Task: estimate the r²SCAN result for interstitial O at the 30° Shockley partial in Si (Fd-3m) (Burgers vector 1/6⟨112⟩, line along ⟨110⟩, glide plane (111), core structure: glide set, with its core atoms paired along the line, one defect per 15.4 Å of line).
Answer: distance from O to its nearest atom (in the bulk, charge 0) 1.61 Å, Löwdin charge of O (in the bulk, charge 0) -0.81 e and relaxation volume (in the bulk, charge 0) 12.3 Å³

Task: estimate the r²SCAN result for O on C's site at the C core of the basal 30° Shockley partial in SiC (P63mc) (4H polytype, Burgers vector 1/3⟨1-100⟩, line along ⟨11-20⟩, glide plane (0001), core structure: glide set, with its core atoms paired along the line, one defect per 12.3 Å of line).
Answer: distance from O to its nearest atom (at the core, charge 0) 1.81 Å, Löwdin charge of O (at the core, charge 0) -0.72 e, distance of its best site from the core's centre (charge 0) 0.5 Å and excess Voronoi volume of its best site in the clean core (charge 0) -4.3 %